Computed values

Compound & Symmetry & Case & Method & Result \\
\hline
Cd3Mn2O7 & I4/mmm & - & PBE+U & energy of formation -1.42 eV per atom \\
thallium iodide (TlI) & - & two-dimensional structure, +6% biaxial strain in its plane & LAK & theoretical smallest direct gap 3.335 eV \\